Computed values

When a two-dimensional crystal of Sc2SeTe2 (+2.4% uniaxial strain in its plane, at right angles to a shortest lattice vector, other dimensions held) is calculated with PBEsol, the hole mass (harmonic mean over directions) is 0.174 m_e, the energy relative to the unstrained cell is 3.478 meV/atom and the uniaxial stress, positive in tension is 1.716 N/m.